Simulation summary

Crystal & Space group & Case & Functional & Remark & Result & observed \\
\hline
orthorhombic Ba$_{2}$HfZrF$_{12}$ & #21 & under biaxial strain of +0.5% in the (100) plane & HSE & - & theoretical bandgap 8.82 eV & - \\
monoclinic Pb$_{4}$Sn$_{2}$S$_{3}$Se$_{3}$ & #8 & under biaxial strain of -1% in the (100) plane & GGA-PBEsol & - & mean atomic volume 26.2 Å³ per atom & - \\
LiBSe2 & I-42d & -1.5% uniaxial strain along [001], other dimensions held & MACE-MPA-0 (machine-learned potential) & - & E$_{strain}$ 0.953 meV/atom; longitudinal stress in uniaxial tension (+) or compression (−) -1.108 GPa & - \\
hexagonal CsGdO$_{2}$ & #194 & under biaxial strain of +1.5% in the (0001) plane & HSE & - & maximum atom-resolved spin moment 6.845 μB & - \\
hexagonal Mg$_{2}$In$_{2}$O$_{5}$ & #194 & - & vdW-DF2 & - & m$_{e}$* 0.25 m₀ & - \\
CsCl-type quicklime & - & under 4 GPa & rSCAN & - & m$_{e}$* 0.60 m₀ & CaO (phase not stated) at ambient pressure: electron mass 0.5 m_e (700 K, Hall mobility) \\
rhombohedral ordered Sn$_{0.125}$Si$_{0.875}$ & #166 & - & WC & - & mean density of states in a window of roughly ±0.4 eV centred on E$_{F}$ 0.180 states/eV per atom & - \\
tetragonal Mg$_{5}$NiIn & #123 & - & r²SCAN & - & unit-cell parameter a 4.473 angstrom; c lattice constant 7.091 angstrom; density 3.454 g/cm³; average distance from each atom to its closest neighbor 2.774 angstrom; minimum distance from In to its nearest neighbors 3.085 angstrom; d$_{max}$ from In to its first coordination shell 3.163 angstrom & - \\
monoclinic Pt$_{4}$AgPdGe$_{2}$ & #8 & - & PET-OMAD-S (machine-learned potential) & - & frequency of the lowest Γ-point optical mode (negative values denote imaginary frequencies) 44.12 cm-1 & - \\
tetragonal ordered Ge$_{0.875}$Si$_{0.125}$ & #115 & - & rev-vdW-DF2 & - & mean atomic volume 23.6 Å³ per atom & - \\
orthorhombic Ca$_{2}$MnO$_{3}$ & #71 & uniaxially strained by +1.2% along [010] & r²SCAN & - & mean atomic volume 12.9 Å³ per atom & - \\
CoSbSe4 & C2/m & - & r²SCAN+rVV10 & doubtful: it includes the strain energy of another functional's geometry & enthalpy of formation -0.24 eV atom⁻¹ & - \\
monoclinic Sr$_{3}$Zn$_{2}$P$_{4}$ & #12 & - & SOGGA & - & mean atomic volume 21.9 Å³ per atom & - \\
monoclinic CsCr$_{5}$Se$_{8}$ & #12 & under 0.5 GPa & r²SCAN & - & d$_{max}$ from Cr to its first coordination shell 2.658 angstrom; relative volume variation -0.950 % & - \\
cubic V$_{4}$CuTe$_{8}$ & #216 & - & r²SCAN & - & mean atomic volume 25.5 Å³ per atom & - \\
tetragonal CoNi$_{5}$ & #123 & +1.5% biaxial strain in (001), no Poisson relaxation & r²SCAN-L & - & mean density of states in a window of roughly ±0.2 eV centred on E$_{F}$ 1.257 states/eV per atom; DOS spin polarization near E$_{F}$ -75.95 %; maximum atom-resolved spin moment 1.766 μB & - \\
monoclinic BaSiSb$_{2}$O$_{8}$ & #12 & with the lattice vectors of BaSiP$_{2}$O$_{8}$ & BEEF-vdW & - & theoretical lowest direct band-gap energy E$_{dir}$ 1.627 eV & - \\
tetragonal Sr$_{4}$In$_{5}$La & #123 & - & MACE-MPA-0 (machine-learned potential) & - & bulk elastic modulus 28 GPa & - \\
monoclinic C$_{8}$H$_{32}$B$_{6}$CrO$_{2}$ & #14 & - & r²SCAN+rVV10 & not the ground state & frequency of the lowest Γ-point optical mode (negative values denote imaginary frequencies) 28.91 cm-1 & - \\
Na2UO4 & Pbam & +1.5% shear strain between [100] and [010] & r²SCAN & without LO-TO splitting & highest optical phonon frequency at Γ 761 cm-1 & - \\
orthorhombic CdHg$_{4}$SeTe$_{4}$ & #44 & under biaxial strain of -3% in the (001) plane & r²SCAN & - & d$_{max}$ from Cd to its first coordination shell 2.841 angstrom; out-of-plane strain ε$_{⊥}$ for the (001) orientation 4.127 % & - \\
tetragonal Y$_{2}$PdMn$_{3}$Al$_{4}$ & #115 & - & PET-OMat-S (machine-learned potential) & doubtful: it relaxed to a cell whose proportions differ from the given one's by over 8% & C$_{44}$ 43.04 GPa; polycrystalline Poisson's ratio ν (Hill average) 0.303; longitudinal sound speed in the polycrystalline material 4.487 km/s; polycrystalline transverse sound velocity 2.387 km/s; elastic Debye temperature θ$_{D}$ 302.2 K & - \\
orthorhombic KTlInF$_{7}$ & #74 & Imm2 configuration, 0% heteroatomic pairs & SevenNet-l3i5 (machine-learned potential) & - & highest Gamma-point phonon wavenumber of the calculated cell 520.5 cm-1; E − E(Amm2 ordering) -2.112 meV/atom & - \\
orthorhombic FeSnPb & #46 & ferromagnetic (100) planes stacked antiferromagnetically & r²SCAN+rVV10 & doubtful: it includes the strain energy of another functional's geometry & energy relative to the ferromagnetically initialized state 375.7 meV per Fe atom & - \\